Simulation summary

Crystal, Space group, Functional, Isotropic shear modulus μ (Hill approximation) [GPa], Young's modulus (Voigt–Reuss–Hill average) [GPa], Elastic modulus C11 [GPa], Elastic modulus C12 [GPa], Elastic modulus C13 [GPa], Elastic modulus C33 [GPa]
hexagonal Hf2MoNbN4, P-6m2, PET-MAD-S 1.6 (machine-learned potential), 165.9, 405.7, 472.5, 162.6, 97.32, 532.7
rhombohedral YLuO3, R32, MACE-MPA-0+D3(BJ) (machine-learned potential), 69.56, 180.6, 270.5, 134.6, 93.03, 193.9
trigonal SnSi2, P3m1, PBE, 41.94, 103.0, 121.9, 34.98, 29.15, 137.3
TaCu, R-3m, PET-OMAD-S (machine-learned potential), 36.70, 103.2, 252.7, 181.3, 121.2, 298.2